| compound | space group | theory | result |
|---|---|---|---|
| ordered In₀.₅Ga₀.₅AlS₂Se | Cm | HSE06+D3 | mean distance from In to its 6 nearest neighbours 2.639 Å; mean distance from Ga to its 6 nearest neighbours 2.524 Å |
| Y3ScIn2N6 | Pmmm | DFT-r2SCAN | mean distance from In to its 6 nearest neighbours 2.374 Å |
| In$_3$SbTe$_2$ | C2/c | DFT-r2SCAN | mean distance from In to its 6 nearest neighbours 3.088 Å |
| Fe$_3$In$_4$ | C2/m | DFT-PBEsol | mean distance from In to its 6 nearest neighbours 2.767 Å |
| Cu3Sc2InO6 | C2/m | DFT-HSE06 | mean distance from In to its 6 nearest neighbours 2.179 Å; mean distance from Sc to its 6 nearest neighbours 2.124 Å |
| ScIn$_3$Ga$_4$O$_{12}$ | C2/m | DFT-HSE06 | mean distance from In to its 6 nearest neighbours 2.183 Å; mean distance from Sc to its 6 nearest neighbours 2.144 Å |
| Al$_2$InGa$_3$As$_2$Sb$_4$ | C2 | DFT-r2SCAN | mean distance from In to its 6 nearest neighbours 2.983 Å; mean distance from Al to its 6 nearest neighbours 2.874 Å |
| Y$_7$In$_2$Se$_3$ | C2/m | DFT-r2SCAN | mean distance from In to its 6 nearest neighbours 3.266 Å; mean distance from Y to its 6 nearest neighbours 3.129 Å |